DFT results

Compound  Symmetry  System  Method  Remark  E_vac − E_VBM [eV]
InGaSSe  R3m  two-dimensional crystal, 3 monolayers  PBE0@PBE  doubtful  6.90